DFT results

Calculations on TlCd2MnBr8 [P-1] with r2SCAN+U+rVV10 yield a minimum Mn–Br interatomic distance of 2.51 Å, a minimum Cd–Br interatomic distance of 2.53 Å and a minimum Tl–Br interatomic distance of 3.30 Å.

Calculations on BaMgSnSb2 [Cmc2_1] with r2SCAN+rVV10 yield a minimum Mg–Sb interatomic distance of 2.85 Å, a minimum Sn–Sb interatomic distance of 3.03 Å and a minimum Ba–Sb interatomic distance of 3.47 Å.

Calculations on HfCoSi3 [Cmmm] with r²SCAN yield a minimum Co–Si interatomic distance of 2.13 Å and a minimum Hf–Si interatomic distance of 2.84 Å.

Calculations on CaCu3O(PO4)3 [P2_1/m] with r²SCAN yield a minimum P–O interatomic distance of 1.51 Å, a minimum Cu–O interatomic distance of 1.88 Å and a minimum Ca–O interatomic distance of 2.39 Å.

With r²SCAN, we obtain for Na3MnAs2 [Ibam] a minimum Mn–As interatomic distance of 2.52 Å and a minimum Na–As interatomic distance of 2.93 Å.

Calculations on CaPdGa3 [Cmcm] with r²SCAN yield a minimum Pd–Ga interatomic distance of 2.45 Å and a minimum Ca–Ga interatomic distance of 3.08 Å.

With r²SCAN, we obtain for Sc4IrGa12 [Im-3m] a minimum Ir–Ga interatomic distance of 2.45 Å, a nearest-neighbour Ga–Ga distance of 2.69 Å and a minimum Sc–Ga interatomic distance of 2.94 Å.

With r²SCAN, we obtain for La4Ni3Cu [Pmm2] a minimum Ni–Cu interatomic distance of 2.65 Å, a nearest-neighbour Ni–Ni distance of 2.72 Å, a minimum La–Ni interatomic distance of 2.91 Å and a minimum La–Cu interatomic distance of 2.97 Å.

With r2SCAN+U, we obtain for La2ZnCrO6 [P-1] a minimum Cr–O interatomic distance of 1.89 Å, a minimum Zn–O interatomic distance of 2.06 Å and a minimum La–O interatomic distance of 2.40 Å.

With r²SCAN, we obtain for YIrSi3 [I4mm] a minimum Ir–Si interatomic distance of 2.32 Å and a minimum Y–Si interatomic distance of 3.06 Å.

With r2SCAN+rVV10, we obtain for RbBiCuBr6 [P1] a minimum Cu–Br interatomic distance of 2.43 Å, a minimum Bi–Br interatomic distance of 2.74 Å and a minimum Rb–Br interatomic distance of 3.36 Å.

Calculations on MnPd15Sn4 [P4/mmm] with r²SCAN yield a minimum Mn–Pd interatomic distance of 2.76 Å, a nearest-neighbour Pd–Pd distance of 2.76 Å and a minimum Pd–Sn interatomic distance of 2.80 Å.

With r²SCAN, we obtain for Ca3Zn8Al3 [Immm] a nearest-neighbour Zn–Zn distance of 2.55 Å, a minimum Zn–Al interatomic distance of 2.60 Å and a minimum Ca–Zn interatomic distance of 3.04 Å.

Calculations on Ba2Pd5Zn12 [R-3m] with r²SCAN yield a minimum Pd–Zn interatomic distance of 2.58 Å and a minimum Ba–Pd interatomic distance of 3.21 Å.

Calculations on LiPb2GaBr6 [R3] with r2SCAN+rVV10 yield a minimum Li–Br interatomic distance of 2.71 Å, a minimum Ga–Br interatomic distance of 2.95 Å and a minimum Pb–Br interatomic distance of 3.01 Å.

Calculations on Ba3LaTi2O9 [P-3m1] with r²SCAN yield a minimum Ti–O interatomic distance of 1.87 Å, a minimum La–O interatomic distance of 2.35 Å and a minimum Ba–O interatomic distance of 2.79 Å.

Calculations on CdMn7O12 [Im-3] with r2SCAN+U yield a minimum Mn–O interatomic distance of 1.93 Å and a minimum Cd–O interatomic distance of 2.64 Å.

With r²SCAN, we obtain for WFeSi [Pnma] a minimum Fe–Si interatomic distance of 2.30 Å and a minimum W–Si interatomic distance of 2.53 Å.

Calculations on β-lead(II) phosphate [R-3m] with r2SCAN+rVV10 yield a minimum P–O interatomic distance of 1.54 Å and a minimum Pb–O interatomic distance of 2.36 Å.

Calculations on Ca2Pd6BiSb [C2/m] with r²SCAN yield a minimum Pd–Sb interatomic distance of 2.61 Å, a minimum Pd–Bi interatomic distance of 2.69 Å and a minimum Ca–Pd interatomic distance of 2.87 Å.

Calculations on Tl3CuZn2F9 [C2/m] with r²SCAN yield a minimum Cu–F interatomic distance of 1.95 Å, a minimum Zn–F interatomic distance of 1.99 Å and a minimum Tl–F interatomic distance of 2.76 Å.

With r2SCAN+rVV10, we obtain for C2H10Ce2F10N2 [C2/c] a minimum N–H interatomic distance of 1.03 Å, a minimum H–C interatomic distance of 1.09 Å, a minimum H–F interatomic distance of 1.68 Å and a minimum Ce–F interatomic distance of 2.20 Å.

With r2SCAN+rVV10, we obtain for C12H12BiCl3N2 [P-1] a minimum H–C interatomic distance of 1.08 Å, a minimum N–C interatomic distance of 1.34 Å, a nearest-neighbour C–C distance of 1.38 Å, a minimum N–Bi interatomic distance of 2.51 Å, a minimum Bi–Cl interatomic distance of 2.56 Å and a minimum H–Cl interatomic distance of 2.84 Å.

Calculations on PrScSi [I4/mmm] with r²SCAN yield a minimum Sc–Si interatomic distance of 2.89 Å and a minimum Pr–Si interatomic distance of 3.19 Å.

Calculations on NaAg5Br6 [C2/m] with r2SCAN+rVV10 yield a minimum Ag–Br interatomic distance of 2.84 Å and a minimum Na–Br interatomic distance of 2.91 Å.

With r2SCAN+rVV10, we obtain for CsTlHI3 [Cmcm] a minimum H–I interatomic distance of 1.92 Å, a minimum Tl–I interatomic distance of 3.32 Å and a minimum Cs–I interatomic distance of 3.67 Å.

Calculations on YAg2ScSe4 [P2/m] with r²SCAN yield a minimum Sc–Se interatomic distance of 2.75 Å, a minimum Y–Se interatomic distance of 2.84 Å and a minimum Ag–Se interatomic distance of 2.85 Å.

Calculations on Na4CdUO6 [C2/m] with r²SCAN yield a minimum U–O interatomic distance of 2.04 Å, a minimum Cd–O interatomic distance of 2.29 Å and a minimum Na–O interatomic distance of 2.33 Å.

With r²SCAN, we obtain for Cu2ZnO4 [I41/amd] a minimum Cu–O interatomic distance of 1.83 Å and a minimum Zn–O interatomic distance of 1.96 Å.

With r2SCAN+U+rVV10, we obtain for CsLaCo2Br8 [R-3] a minimum Co–Br interatomic distance of 2.34 Å, a minimum La–Br interatomic distance of 2.95 Å and a minimum Cs–Br interatomic distance of 3.86 Å.

With r2SCAN+rVV10, we obtain for C16H15N3O6 [P1] a nearest-neighbour C–C distance of 1.37 Å.

Calculations on LaRhAuAl2 [P4/nmm] with r²SCAN yield a minimum Rh–Al interatomic distance of 2.47 Å, a minimum Au–Al interatomic distance of 2.60 Å and a minimum La–Rh interatomic distance of 3.29 Å.